Task: estimate the r²SCAN+rVV10 result for the zinc interstitial in 2H-molybdenum(IV) sulfide (P63/mmc) (remark: the spin is unsure; a lower state may be missing).
Answer: unpaired electrons (charge +2) 0.0, unpaired electrons (charge +1) 1, unpaired electrons (charge 0) 0.0 and local moment on the Zn atom (charge +1, in its PAW sphere) 0.13 μB

Task: estimate the r²SCAN ΔSCF on HSE06 geometries result for an O atom (bonded to 1 Si at 1.61 Å and 1 Zr at 2.04 Å with an angle of 157°; 0.9 Å into the amorphous SiO2 from the SiO2/Hf0.5Zr0.5O2 interface nearest the channel's upper face) in a stack of Hf0.5Zr0.5O2/SiO2 (IL)/Si(001) (remark: atoms' shifts narrowly missed their lab check; one small model of the interface).
Answer: core-level O 1s binding-energy shift (relative to the mean line inside the amorphous SiO2 on the channel's upper face) -1.17 eV

Q: What does r2SCAN give for an O atom (bonded to 4 Zn; 3.07 Å from the defect) at an O vacancy (charge 0; the missing O was bonded to 2 In and 1 Zn; nearest metals Zn at 1.6 Å, In at 1.9 Å, In at 2.3 Å, Zn at 2.7 Å and Zn at 3.1 Å) in In-Zn-O in the amorphous phase (In:Zn at. ratio 1:3) (remark: not checked against measurements; a learned potential made the glass; it may ionize in a larger cell; with the core hole its sign may differ)?
A: The initial-state O 1s binding-energy shift (relative to its element's mean in the defect-free film) is 0.22 eV and the initial-state O 1s binding-energy shift (relative to the same atom without the defect) is 0.03 eV.

Q: What does rev-vdW-DF2//r²SCAN+rVV10 give for the reaction AsH3(g) → AsH2* + H* (dissociative adsorption; AsH2 goes to the Si atom and H to the P atom) at the two atoms of one dimer (bare Si and bare P) on clean Si(001)-2×1 (2.36 nm² cell) (remark: not checked against measurements)?
A: The reaction energy (from the separated reactants to the product) is -1.54 eV.